DFT results

Calculations on orthorhombic AlCuCa (space group Imma) with r2SCAN yield a mass density of 3.82 g/cm^3, a decomposition energy ΔEd (compound minus competing phases) of 35 meV/atom, an E_coh of 3.45 eV per atom and a DOS(EF) of 0.40 per eV per atom.
Calculations on Co3IrPd2 (space group Amm2) with r2SCAN yield a mass density of 12.39 g/cm^3, a decomposition energy ΔEd (compound minus competing phases) of 84 meV/atom, an E_coh of 4.85 eV per atom and a DOS(EF) of 0.47 per eV per atom.
Calculations on orthorhombic Sn3Ag2La2 (space group Cmcm) with r2SCAN yield a mass density of 7.64 g/cm^3, a decomposition energy ΔEd (compound minus competing phases) of 9 meV/atom, an E_coh of 3.99 eV per atom and a DOS(EF) of 0.26 per eV per atom.
With LDA, we obtain for tetragonal NbHf11Sc4N16 (space group P4/mmm) a mass density of 11.62 g/cm^3, a decomposition energy ΔEd (compound minus competing phases) of 16 meV/atom and a DOS(EF) of 0.30 per eV per atom.
Calculations on Ti7V8SiO28 (space group P1) with r2SCAN+U yield a mass density of 3.82 g/cm^3 and a decomposition energy ΔEd (compound minus competing phases) of 84 meV/atom.
With r2SCAN, we obtain for Mn2Ir3Pt2 (space group I4/mmm) a mass density of 17.83 g/cm^3, an E_coh of 5.95 eV per atom and a DOS(EF) of 0.612 per eV per atom.
Calculations on orthorhombic VBaO3Cl (space group Pnma) with r2SCAN yield a mass density of 4.41 g/cm^3, a decomposition energy ΔEd (compound minus competing phases) of -16 meV/atom and an E_coh of 5.62 eV per atom.
With r2SCAN+rVV10, we obtain for monoclinic Sn3O2Br2 (space group C2/m) a mass density of 5.39 g/cm^3, a decomposition energy ΔEd (compound minus competing phases) of 53 meV/atom and an E_coh of 3.86 eV per atom.
Calculations on tetragonal TiCd14Te16 (space group P-42m) with r2SCAN+rVV10 yield a mass density of 5.67 g/cm^3, a decomposition energy ΔEd (compound minus competing phases) of 37 meV/atom and an E_coh of 2.56 eV per atom.
With r2SCAN, we obtain for hexagonal SnTaZr2YC3 (space group P63mc) a mass density of 8.07 g/cm^3, an E_coh of 7.02 eV per atom and a DOS(EF) of 0.287 per eV per atom.
Calculations on G-phase Ni16Hf6Ge7 with r2SCAN yield a mass density of 10.99 g/cm^3, a decomposition energy ΔEd (compound minus competing phases) of -33 meV/atom, an E_coh of 5.41 eV per atom and a DOS(EF) of 0.52 per eV per atom.
With r2SCAN, we obtain for rhombohedral Y3Ba4F17 (space group R-3) a mass density of 5.29 g/cm^3, a decomposition energy ΔEd (compound minus competing phases) of -11 meV/atom and an E_coh of 5.85 eV per atom.
Calculations on Sr23O22(O2)2 (space group P4/mmm) with r2SCAN yield a mass density of 4.89 g/cm^3, a decomposition energy ΔEd (compound minus competing phases) of 44 meV/atom, an E_coh of 5.12 eV per atom and a DOS(EF) of 0.10 per eV per atom.
Calculations on rhombohedral ReVO6 (space group R3) with r2SCAN+U yield a mass density of 5.68 g/cm^3 and a decomposition energy ΔEd (compound minus competing phases) of 25 meV/atom.
Calculations on RuOF2 (space group P6/mmm) with r2SCAN yield a mass density of 2.93 g/cm^3, a decomposition energy ΔEd (compound minus competing phases) of 29 meV/atom and an E_coh of 4.35 eV per atom.
Calculations on tetragonal MgCs2Br2Cl2 (space group I4/mmm) with r2SCAN+rVV10 yield a mass density of 3.64 g/cm^3, a decomposition energy ΔEd (compound minus competing phases) of 52 meV/atom and an E_coh of 3.39 eV per atom.
Calculations on orthorhombic NbSr2K3O6 (space group Fddd) with r2SCAN yield a mass density of 4.15 g/cm^3, a decomposition energy ΔEd (compound minus competing phases) of 19 meV/atom and an E_coh of 5.03 eV per atom.
Calculations on orthorhombic Ti2YCeLa2O10 (space group Pmn21) with r2SCAN yield a mass density of 5.33 g/cm^3, a decomposition energy ΔEd (compound minus competing phases) of 8 meV/atom and an E_coh of 7.04 eV per atom.
With PBEsol, we obtain for monoclinic Ga2Cs2Te5 (space group C2/c) a mass density of 4.86 g/cm^3 and a decomposition energy ΔEd (compound minus competing phases) of 22 meV/atom.
With r2SCAN, we obtain for monoclinic Ru4SrO12 (space group P2/m) a mass density of 4.61 g/cm^3, a decomposition energy ΔEd (compound minus competing phases) of 99 meV/atom and an E_coh of 4.80 eV per atom.
With r2SCAN+rVV10, we obtain for monoclinic ordered Mg0.75Zn0.25In2S4 (space group Pm) a mass density of 4.26 g/cm^3, a decomposition energy ΔEd (compound minus competing phases) of 7 meV/atom and an E_coh of 3.76 eV per atom.
Calculations on tetragonal InKGe4Se10 (space group I-4) with r2SCAN+rVV10 yield a mass density of 3.57 g/cm^3, a decomposition energy ΔEd (compound minus competing phases) of 40 meV/atom and an E_coh of 3.38 eV per atom.
With r2SCAN, we obtain for tetragonal RhLaGe (space group P4/nmm) (spin polarization neglected) a mass density of 7.90 g/cm^3, an E_coh of 5.35 eV per atom and a DOS(EF) of 0.518 per eV per atom.
With r2SCAN+rVV10, we obtain for tetragonal BiPtRb (space group I4/mmm) a mass density of 6.82 g/cm^3, a decomposition energy ΔEd (compound minus competing phases) of 293 meV/atom, an E_coh of 3.25 eV per atom and a DOS(EF) of 0.14 per eV per atom.
Calculations on Cd3BeS8 (space group R3) with r2SCAN yield a mass density of 4.11 g/cm^3, a decomposition energy ΔEd (compound minus competing phases) of 140 meV/atom and an E_coh of 3.02 eV per atom.
With r2SCAN, we obtain for tetragonal HfZn4Lu2O4S5 (space group I-4m2) a mass density of 6.08 g/cm^3, a decomposition energy ΔEd (compound minus competing phases) of 77 meV/atom and an E_coh of 5.13 eV per atom.
With r2SCAN, we obtain for orthorhombic AlB3C3N2 (space group Aem2) a mass density of 1.59 g/cm^3, a decomposition energy ΔEd (compound minus competing phases) of 306 meV/atom and an E_coh of 6.46 eV per atom.
With r2SCAN, we obtain for orthorhombic TiScO3 (space group Pnma) a mass density of 4.48 g/cm^3, a decomposition energy ΔEd (compound minus competing phases) of 72 meV/atom and an E_coh of 6.87 eV per atom.
With r2SCAN+rVV10, we obtain for LiAgIn2Se4 (space group P2/m) a mass density of 6.27 g/cm^3, a decomposition energy ΔEd (compound minus competing phases) of 31 meV/atom and an E_coh of 3.34 eV per atom.
With r2SCAN, we obtain for cubic Ir6Mg2B (space group Fm-3m) a mass density of 16.04 g/cm^3, a decomposition energy ΔEd (compound minus competing phases) of 43 meV/atom, an E_coh of 6.13 eV per atom and a DOS(EF) of 0.71 per eV per atom.
Calculations on hexagonal Zr4ZnN3 (space group P63/mmc) with r2SCAN yield a mass density of 6.94 g/cm^3, a decomposition energy ΔEd (compound minus competing phases) of 62 meV/atom, an E_coh of 6.33 eV per atom and a DOS(EF) of 0.41 per eV per atom.
Calculations on monoclinic NbZrO4 (space group C2/m) with r2SCAN yield a mass density of 4.90 g/cm^3, a decomposition energy ΔEd (compound minus competing phases) of 110 meV/atom and an E_coh of 7.07 eV per atom.